A (101) slab of PdTi₂ (ca. 12 Å thick, outermost titanium exchanged for hafnium) was studied in DFT-HSE06, where its theoretical band gap E_g equals 0.00 eV.

Within r²SCAN+rVV10, Hf₂ReS₃Se₂Te in Cm, No. 8 is found to have a density of states N(E) averaged over approximately E_F ± 0.4 eV of 0.212 states/eV per atom.